Simulation summary

Compound	Symmetry	Method	Alloy formation enthalpy from the Pnma parent compounds HgO and CdO [meV per atom]
Cd7HgO8	Cmmm	rev-vdW-DF2	17.05